{"compound": "tBuNH2 adsorbed on hydroxylated monoclinic HfO2(-111), with 2.3 terminal OH and 2.3 bridging OH per nm²", "system": "coverage 0.76 per nm², intact", "method": "r2SCAN+rVV10", "minimum N-Hf distance between adsorbate N and surface Hf [Å]": 2.41, "minimum H-bond length, adsorbate N-H···O (H···acceptor distance) [Å]": 1.88, "largest change in C-N bond length on adsorption [Å]": 0.024, "largest change in N-H bond length on adsorption [Å]": 0.014}